Simulation summary

[r2SCAN+rVV10] TiTaV₂O₉I (P4/n): formation energy = -2.64 eV/atom
[r2SCAN+rVV10] KLiY₂Ge₂S₆ (P2₁/m): formation energy = -1.49 eV/atom